Calculated properties

At the PBE0 level, the (S_O–Nb_Hf) defect complex in m-HfO2 (remark: Nb_Hf–S_O(+7) may not be converged; the host may rearrange around S_O(+6); S_O(+6) may not be converged; a level of Nb_Hf–S_O may be missing) shows a binding energy (positive if they attract) (Nb_Hf(+1) + S_O(+6) → Nb_Hf–S_O(+7)) of -1.40 eV.
According to PBE0, the (Va_Hf–Ta_Hf) defect complex in HfZrO4 (space group Pc) (atomically ordered alloy) (remark: Ta_Hf–v_Hf(-4) may not be converged; v_Hf can rearrange into a lower defect) has a binding energy (positive if they attract) (Ta_Hf(0) + v_Hf(-4) → Ta_Hf–v_Hf(-4)) of 0.19 eV.